[r2SCAN] Al3 Rh4 Ti1 (P4/mmm): V/N = 13.6 Å³ per atom
[HSE06] Mg2Zn3Se5 (R3m), on the lattice of Mg2Zn3S5: calculated bandgap energy = 3.32 eV
[MACE-MPA-0 (machine-learned potential)] Cl1 Cs5 I4 (Immm): V/N = 55.9 Å³ per atom
[HSE03] Sc2RuIn (P4/mmm), at 1 GPa: calculated bandgap energy = 0.00 eV
[SCAN+rVV10] Ca4 Li2 N1 P1 Se2 (I4/mmm): electron effective mass m* = 0.31 m_e
[r2SCAN] Ag2 Ba1 Ca1 Sn2 (Imm2), biaxially strained by -1.5% in the (100) plane: average DOS within approximately ±0.2 eV of the Fermi level = 0.267 states/eV per atom, strain energy per atom = 3.133 meV per atom, average of the two in-plane principal stresses (tension taken as positive) = -1.222 GPa
[r2SCAN-L] Ag1 Pt1 Ru2 (Pmmm): E_form = 0.38 eV/atom
[LDA] RbSiH3 (P21/m): V/N = 15.8 Å³ per atom
[vdW-DF3-opt2] Al1 Hf1 In1 Sc1 (I4/mmm): E_form = -0.33 eV/atom
[r2SCAN] MgBe3Se3Te (Pmm2): crystal density = 4.178 g/cm^3, mean NN distance = 2.332 angstrom, unit cell dimension a = 3.851 angstrom, b = 3.854 angstrom, cell length c = 11.13 angstrom, average distance from the Be site to its 4 nearest neighbors = 2.329 angstrom
[HSE12] K2WO4 (potassium wolframate) (I-42m): electron effective mass m* = 0.71 m_e
[optB88-vdW] Mo1 Se4 Ta2 Te2 (P3m1), -2.4% [11-20] uniaxial strain: average DOS within approximately ±0.2 eV of the Fermi level = 0.707 states/eV per atom
[HISS] Cl4 In1 K2 Rb1 (P2/m): calculated bandgap energy = 4.59 eV
[r2SCAN] TaWN (P31m): E_form = -0.55 eV/atom
[HSE06] Cu1 Ga2 Ni2 Ru1 V2 (C222): average DOS within approximately ±0.2 eV of the Fermi level = 0.444 states/eV per atom
[r2SCAN] Bi3 Cs1 Sn4 (P4/mmm): calculated bandgap energy = 0.00 eV